Calculated properties

Within PBEsol, cubic W$_{3}$GaC in Pm$\bar{3}$m, cubic is found to have a bulk modulus of 280 GPa.